Simulation summary

According to r²SCAN, Cu occupying an Al site at the coincidence-site-lattice Σ5 (310)[001] symmetric tilt boundary in θ-CuAl2 (Γ = 1/0.91 nm⁻² (antisite atoms)) (remark: not checked against measurements) has a ΔE_seg for the lowest-energy segregation site, bulk CuAl2 substitutional reference (negative = attractive) of -0.58 eV.